crystal	case	method	remark	²⁷Al Fermi contact coupling A_iso [MHz]	b(²⁷Al) = (A∥ − A_iso)/2 [MHz]
alpha-alumina	Cu(Al), charge -1, spin 1/2, about C1 symmetry, nucleus: Al with 6 O at 1.84 to 2.00 Å, 2.77 Å from the atom with the most spin	HSE06	the isotropic part lacks core polarization	-2.75	0.81